CaZrBi₂ intermetallic in R-3m, +1.2% uniaxial strain along [1-100] / DFT-PBEsol / volume: 29.0 Å3/atom
chalcopyrite AgTlSe₂ / MS-PBEl / E_f: -0.15 eV per atom
Pb2SnBr6 in R-3m, at 4 GPa / rVV10 / minimum optical phonon frequency ω_min at the Γ point (imaginary modes negative): 28.42 cm^-1
TiZrZn₂ intermetallic in P4/mmm / SevenNet-0 (machine-learned potential) / volume: 17.1 Å3/atom
hafnium titanium silicide (HfTi₂Si₆) in C222 / DFT-PBEsol / bulk modulus K: 151 GPa
strontium platinum tungsten oxide (SrPtWO₆) in P312 / DFT-r2SCAN (remark: doubtful) / electron band mass: 2.53 m_e
Mg2Zn3HgO6 in C2 / PBEsol+D3(BJ) (remark: doubtful: the cell and its end members may not have kept one structure) / formation energy referenced to the C2/m phases of Mg₅HgO₆ and Zn₅HgO₆: -3.385 meV per atom
Bi3SbSe4Te2 in Cm / PET-OMAD-S+D3(BJ) (machine-learned potential) / bulk modulus K: 46 GPa